First-principles data

Crystal	Space group	Method	ΔH_f [eV/atom]
AlReSc	#74	DFT (r2SCAN)	-0.47
ZnFe₄	#166	DFT (r2SCAN)	0.03
GeNb₂O₆	#15	hybrid DFT (HSE06)	-2.39
MgCs₃H₅	#140	r²SCAN+rVV10	-0.35
Mo₂As₃	#12	DFT (r2SCAN)	-0.30
Os₂CeSi₂	#139	DFT (PBEsol)	-0.70
CdIrF6	R-3	DFT (r2SCAN)	-1.98
ZnBeSi₂P₄	#82	DFT (r2SCAN)	-0.42